Computed values

| compound | symmetry | functional | result |
|---|---|---|---|
| Mn4SbAs3 | P-6m2 | PET-OMat-S (machine-learned potential) | B_0 51 GPa |
| rhombohedral In₂SiS | R3m | r2SCAN+rVV10 | DOS within ~0.2 eV of E_F 0.146 states/eV per atom |